DFT results

* trigonal Ga2AlN2As [P3m1], at a pressure of 4 GPa: r2SCAN meta-GGA lowest optical phonon frequency at Γ (imaginary shown as negative) 44.47 cm^-1
* Hf6ZnAg5 [Cmm2]: PET-OMat-S (machine-learned potential) lowest optical phonon frequency at Γ (imaginary shown as negative) 55.94 cm^-1
* monoclinic AlIn3S2Se4 [Cm]: PET-MAD-S 1.6 (machine-learned potential) lowest optical phonon frequency at Γ (imaginary shown as negative) 38.60 cm^-1
* triclinic Hg3GeO4 [P1]: DFT-LDA lowest optical phonon frequency at Γ (imaginary shown as negative) 47.98 cm^-1
* trigonal Al2WO6 [P-31m], biaxial ε∥ = -3.6%, (0001) plane: r2SCAN+D3(BJ)-ATM lowest optical phonon frequency at Γ (imaginary shown as negative) 283.4 cm^-1, direction-averaged optical dielectric constant 4.814, zero-frequency electronic refractive index (directional average) 2.194, extraordinary minus ordinary refractive index 0.206
* trigonal ordered GaP0.25Sb0.75 [P3m1]: PET-OMat-S (machine-learned potential) lowest optical phonon frequency at Γ (imaginary shown as negative) 35.56 cm^-1
* trigonal In2Al4P5Sb [P3m1]: r2SCAN meta-GGA lowest optical phonon frequency at Γ (imaginary shown as negative) 38.91 cm^-1, average κL at 300 K 23.81 W/m·K, phonon thermal conductivity perpendicular to the c-axis at 300 K 30.11 W/m·K, average lattice thermal conductivity of the isotopically pure crystal at 300 K 23.93 W/m·K
* 1T-niobium(IV) telluride: BEEF-vdW lowest optical phonon frequency at Γ (imaginary shown as negative) 103.5 cm^-1
* cubic ZrFeIrIn [F-43m], constrained to the TiFeIrIn lattice: GGA-PBEsol lowest optical phonon frequency at Γ (imaginary shown as negative) 206.2 cm^-1
* tetragonal HfTiSi [I4/mmm]: HSE06 hybrid DFT lowest optical phonon frequency at Γ (imaginary shown as negative) 107.8 cm^-1
* LiCuGa2Se2S2 [C2], +1.2% biaxial strain in the (010) plane: PET-OMat-S+D3(BJ) (machine-learned potential) lowest optical phonon frequency at Γ (imaginary shown as negative) 69.01 cm^-1
* tetragonal hafnium(IV) silicate (HfSiO4) [I4_1/amd], biaxial ε∥ = +1%, (110) plane: r2SCAN meta-GGA lowest optical phonon frequency at Γ (imaginary shown as negative) 147.5 cm^-1
* rhombohedral ordered Si0.5Ge0.125Sn0.375 [R3]: MACE-MPA-0 (machine-learned potential) lowest optical phonon frequency at Γ (imaginary shown as negative) 59.85 cm^-1
* rhombohedral Pb2Zn2Se3Te [R3m], constrained to the Cd2Zn2Se3Te lattice: r2SCAN meta-GGA lowest optical phonon frequency at Γ (imaginary shown as negative) -47.03 cm^-1
* trigonal BaSrZn2SiSn [P3m1]: PET-MAD-S 1.6 (machine-learned potential) lowest optical phonon frequency at Γ (imaginary shown as negative) 68.70 cm^-1
* orthorhombic Sc3SeTe2 [Immm]: DFT-LDA lowest optical phonon frequency at Γ (imaginary shown as negative) 55.20 cm^-1
* trigonal Mg2Hg2SSe3 [P3m1], biaxial ε∥ = -3%, (10-10) plane: HISS lowest optical phonon frequency at Γ (imaginary shown as negative) 20.13 cm^-1
* tetragonal Ti3Mn2Fe [P4/mmm], ε_biax = +3% in the (001) plane, all other strains zero: PET-OMat-S (machine-learned potential) lowest optical phonon frequency at Γ (imaginary shown as negative) 99.61 cm^-1
* orthorhombic Pb3SnS2Se2 [Cmmm]: PET-MAD-S 1.6 (machine-learned potential) lowest optical phonon frequency at Γ (imaginary shown as negative) -99.82 cm^-1
* trigonal Ge2Sn3S7Se3 [P3m1]: r2SCAN+D3(BJ) lowest optical phonon frequency at Γ (imaginary shown as negative) 14.40 cm^-1
* Sc3Co2Ga [P4/mmm], -2.4% uniaxial strain along [001]: HSE06 hybrid DFT lowest optical phonon frequency at Γ (imaginary shown as negative) 118.1 cm^-1
* trigonal dimagnesium silicate (Mg2SiO4) [P-3m1], uniaxially strained by +2.4% along [1-100]: r2SCAN+D3(BJ) lowest optical phonon frequency at Γ (imaginary shown as negative) 154.1 cm^-1, direction-averaged optical dielectric constant 2.708, zero-frequency electronic refractive index (directional average) 1.645; vs experiment: unstrained Mg2SiO4 (forsterite): refractive index 1.67 (at 589 nm, single value for birefringent crystal)
* tetragonal beryllium selenide (BeSe) [P4/nmm], uniaxially strained by -1% along [100]: rVV10 lowest optical phonon frequency at Γ (imaginary shown as negative) 125.2 cm^-1
* rhombohedral Ga3AlAs2Sb2 [R3m], uniaxially strained by +2% along [1-100]: GAM lowest optical phonon frequency at Γ (imaginary shown as negative) 42.63 cm^-1
* rock-salt indium mononitride, +2.25% shear deformation between [110] and [001]: MACE-MPA-0 (machine-learned potential) lowest optical phonon frequency at Γ (imaginary shown as negative) 211.1 cm^-1
* tetragonal Tl2HgSiSe4 [I-42m], +2.4% shear deformation between [110] and [001]: r2SCAN meta-GGA lowest optical phonon frequency at Γ (imaginary shown as negative) 20.94 cm^-1
* orthorhombic NiAu2Zn [Pmmm]: GGA-PBEsol lowest optical phonon frequency at Γ (imaginary shown as negative) 70.02 cm^-1
* rhombohedral AgZnSH [R-3m], constrained to the NaZnSH lattice: GGA-PBEsol lowest optical phonon frequency at Γ (imaginary shown as negative) -134.2 cm^-1, direction-averaged optical dielectric constant 8.698, zero-frequency electronic refractive index (directional average) 2.949, extraordinary minus ordinary refractive index 0.055
* BaIn2P2 [R-3m]: PET-OMat-S+D3(BJ) (machine-learned potential) lowest optical phonon frequency at Γ (imaginary shown as negative) 57.77 cm^-1, average κL at 300 K 6.951 W/m·K, phonon thermal conductivity perpendicular to the c-axis at 300 K 7.485 W/m·K, κL along the c axis at 300 K 5.882 W/m·K, average lattice thermal conductivity of the isotopically pure crystal at 300 K 6.982 W/m·K
* orthorhombic TiCrRu5Ir [Amm2], at a pressure of 12 GPa: r2SCAN meta-GGA lowest optical phonon frequency at Γ (imaginary shown as negative) 109.8 cm^-1
* orthorhombic YGaAl2N4 [Pmm2], uniaxially strained by +3.6% along [010]: HSE06 hybrid DFT lowest optical phonon frequency at Γ (imaginary shown as negative) 139.7 cm^-1
* tetragonal Cu2ZnHfS4 [I-42m], biaxial ε∥ = +1.6%, (001) plane: GGA-PBEsol lowest optical phonon frequency at Γ (imaginary shown as negative) 60.68 cm^-1